| Formula | System | Functional | Remark | Saddle-point energy relative to the isolated reactants [eV] | Transition-state energy relative to the adsorbed state [eV] | Change in transition-state energy due to the inhibitor (inhibited − uninhibited, most favorable site on each) [eV] |
|---|---|---|---|---|---|---|
| a-SiO₂ with a surface OH coverage of 4.1 per nm² | reaction O-H* + HfI4 → O-HfI3* + HI at a full inhibitor layer of bis(dimethylamino)dimethylsilane (bound by SiMe2(NMe2)2 + H* → SiC4H12N* + C2H7N; 2.1 per nm²), less one molecule per cell,, supercell area of 1.45 nm² | rev-vdW-DF2//r²SCAN+rVV10 | not checked against measurements; an unconfirmed saddle; one patch of a glass that a learned potential made; the reference layer relaxed to a lower form; the slab has a lower form | -0.02 | 0.50 | 0.57 |